Computed values

## copper metavanadate (CuV2O6) [Pbam, orthorhombic]
r2SCAN+U+rVV10 results
incompressibility: 50 GPa

## La3BeAlO7 [P63]
r2SCAN+U results
ρ: 5.91 g/cc
signed distance to the hull of all other phases (positive above): 86 meV/atom

## LiCaMgPd13Si2 [P4mm]
r2SCAN results
G-modulus: 46 GPa
Young's modulus: 125 GPa

## In2S3 [Pbcn]
PBEsol results
ρ: 5.09 g/cc
experiment: In2S3 (β, I41/amd): density 4.613 g/cm³ (single crystal)

## ZnMnRbAs2 [Cccm, orthorhombic]
the study of a magnetic slab (r2SCAN) results
increase in the most magnetic element's local moment at the surface: 0.00 μB

## HgBaKS2F [Pmmn, orthorhombic]
G0W0@r2SCAN (with r2SCAN's spin-orbit coupling added) results
calculated smallest direct gap from G0W0 with spin-orbit coupling: 2.61 eV
calculated offset of the smallest direct gap above the band gap in G0W0 with SOC: 0.00 eV

## TaCaO3(110) surface [Pnma, orthorhombic]
r2SCAN results
remark: perhaps lowered by a distortion
surface energy γ: 1.1 J m-2

## FeTcTi2(201) surface [P4/mmm, tetragonal]
r2SCAN results
vacuum work function: 3.6 eV

## CdBi2S4 [Fd-3m, cubic]
r2SCAN+rVV10 results
G-modulus: 16 GPa
Young's modulus: 46 GPa

## HgNa2Te [Fm-3m, cubic]
r2SCAN+rVV10 results
cell volume per atom: 27 Å3/atom

## GeSe [Pnnm], (100) surface
r2SCAN+D4 results
surface energy γ: 0.3 J m-2

## β-divanadium nitride
r2SCAN results
net magnetization: 0.0 μ_B/atom

## Mo7VPd4N6 [R3m, rhombohedral]
r2SCAN results
enthalpy of formation: -0.5 eV/atom

## CoSc3 [Pnma, orthorhombic]
r2SCAN results
cell volume per atom: 20 Å3/atom

## Pd5Rh(01-11) surface [P-3m1, trigonal]
r2SCAN results
vacuum work function: 5.0 eV

## Zr12Sn2RuO32As [I-42m, tetragonal]
r2SCAN results
ρ: 6.22 g/cc
energy of cohesion: 6.76 eV/atom

## Mg3Se2S [C2, monoclinic]
r2SCAN+rVV10 results
incompressibility: 54 GPa

## Ti5Sc2CuO14 [P-1, triclinic]
r2SCAN+U results
incompressibility: 165 GPa

## Zn3Ni8Si13 [F-43m, cubic], interstitial hydrogen atom
r2SCAN results
H binding energy (one added atom): -1.02 eV
change in cell volume induced by one extra hydrogen atom: 3.3 Å3
total magnetic moment of the cell with one extra H atom relative to the pristine cell: 0.00 μB

## lanthanum diselenide (LaSe2) [P21/c, monoclinic]
r2SCAN+rVV10 results
net magnetization: 0.0 μ_B/atom

## Ga3NiMg3(113) surface [C2/m, monoclinic], spin-restricted
r2SCAN results
vacuum work function: 4.0 eV

## alpha-caesium molybdate
r2SCAN+rVV10 results
G-modulus: 11 GPa
Young's modulus: 29 GPa

## NbSr2TlO6 [P21/c, monoclinic]
r2SCAN results
G-modulus: 59 GPa
Young's modulus: 155 GPa

## Fe4MnSi3(110) surface [Im-3m, cubic]
r2SCAN results
surface energy γ: 2.1 J m-2

## Sr2KSi2PN6 [P21/c, monoclinic]
PBEsol results
cell volume per atom: 14 Å3/atom

## PdSrSe [F-43m, cubic]
HSE06 results
calculated Eg (direct): 0.61 eV
calculated E_gap with SO coupling: 0.56 eV

## (NO)2(S2O7) [C2/c]
r2SCAN+rVV10 results
net magnetization: 0.0 μ_B/atom

## ReV2(116) surface [I4/mmm, tetragonal]
r2SCAN results
vacuum work function: 4.0 eV

## AuAgSe [P21/m, monoclinic]
HSE06 results
calculated Eg (direct): 1.20 eV
calculated E_gap with SO coupling: 0.12 eV

## Nb3Mg2N5 [C2/m, monoclinic]
r2SCAN results
net magnetization: 0.0 μ_B/atom

## La2KTe3 [P-3m1, trigonal]
r2SCAN results
ρ: 5.18 g/cc
signed distance to the hull of all other phases (positive above): 9 meV/atom
energy of cohesion: 4.37 eV/atom
D(EF): 0.35 per eV per atom

## Mo2WSc [P4/nmm, tetragonal]
r2SCAN results
cell volume per atom: 18 Å3/atom